Calculated properties

TaF adsorbed on Al-terminated Al₃Ta(110) precovered with 9.3 C per nm², lateral cell area: 1.4 nm² by rev-vdW-DF2 (remark: the surface itself rearranges; the layer rearranges into a lower form than its reference; an adsorbed state may be short-lived; the layer has a lower arrangement that the search missed; the search may have missed a lower arrangement of the layer; may include a further rebuilding of the surface) -> shortest bond from adsorbate Ta to surface Al 2.82 Å, shortest bond from adsorbate Ta to surface Ta 2.90 Å, Ta-F bond length within the adsorbate 1.91 Å